First-principles data

ScRh₆Ga₅ (Cmmm) by PET-OMat-S (machine-learned potential) -> atomic volume 14.4 Å³/atom
La₃N₂S (P3̄m1) by DFT (r2SCAN) -> atomic volume 20.8 Å³/atom
Ti₃Ru₂Pt (P4/mmm) by DFT (PBEsol) -> atomic volume 14.5 Å³/atom
Pt2STe3 (C2/m) by rVV10 -> atomic volume 26.7 Å³/atom
In3Ga2Sn2 (C2/m) by DFT (r2SCAN) -> atomic volume 24.4 Å³/atom
Mg₄Zr₄ZnCd (Cmmm) by DFT (PBEsol) -> atomic volume 20.7 Å³/atom
Na2LiLu3Rh3Sb3 (Imm2) by DFT (PBEsol) -> atomic volume 18.0 Å³/atom
CdHg₂Te₃ (I4̄m2) by DFT (r2SCAN) -> atomic volume 35.4 Å³/atom
BiSb7O4S8 (I4mm) by rev-vdW-DF2 -> atomic volume 20.3 Å³/atom
Ca₃Sn₅ (Cmcm) by SevenNet-0 (machine-learned potential) -> atomic volume 28.5 Å³/atom
Ba2Ga3Si (P-6m2) by SevenNet-l3i5 (machine-learned potential) -> atomic volume 28.3 Å³/atom
TaNb₂MoAs₄ (P1) by r2SCAN+SOC -> atomic volume 17.1 Å³/atom